When the (101) surface of Ta4GeSi (P4/mcc) (7.9 Å film) is calculated with r2SCAN+SOC, the work function φ is 4.1 eV.

We ran vdW-DF-cx on a (110)-oriented surface of FeB-type TiSi (6.3 Å thick) and found that its work function φ is 3.9 eV.

We ran HSE06+D3(BJ) on an atomically thin sheet of TiZrTaSe6 (#146) (2L) and found that its work function φ is 5.1 eV.

We ran HSE on a (11-20)-oriented surface of Ta2VC2 (#166) (4.6 Å thick) and found that its work function φ is 3.6 eV.

We ran HSE12s on a (010) film of RhCu5 (about 7 Å thick, with Ag for the outermost Cu) and found that its work function φ is 4.4 eV.

When a (0001)-oriented surface of TiZn3 (#194) (4.3 Å thick) is calculated with vdW-DF-C09 (remark: doubtful), the work function φ is 4.1 eV.

When a (11-20)-oriented surface of Co4PdNi (#187) (3.8 Å thick) is calculated with r²SCAN, the work function φ is 4.6 eV.

When the (10-10) surface of Y4Ag2ZnAl (R-3m) (7.3 Å film) is calculated with HSE, the work function φ is 3.3 eV.

When a (001)-oriented surface of VF3 (#62) (7.8 Å thick) is calculated with r2SCAN+rVV10, the work function φ is 6.4 eV.

We ran r2SCAN+D3(BJ) on the (100) surface of La3Ir (Pnma) (3.7 Å film) and found that its work function φ is 2.5 eV.

When a (101) film of Nb2Co (about 10 Å thick, with Ni for the outermost Co) is calculated with DFT-LDA, the work function φ is 4.4 eV.

When the (10-10) surface of ScIrSn (P-62m) (6.5 Å film) is calculated with GGA-PBEsol, the work function φ is 3.9 eV.